{"compound": "cyclo-C(CF3)CHC(CF3)OSiHO_ads at the Rh(111) surface", "method": "rev-vdW-DF2", "shortest bond from adsorbate C to surface Rh [Å]": 2.12, "shortest bond from adsorbate Si to surface Rh [Å]": 2.27, "longest F-C bond length within the adsorbate [Å]": 1.37, "longest C-C bond length within the adsorbate [Å]": 1.53, "longest C-O bond length within the adsorbate [Å]": 1.39, "longest O-Si bond length within the adsorbate [Å]": 1.71}